DFT results

NiAs-type niobium(II) sulfide (No. 194) / DFT-r2SCAN / B0 187 GPa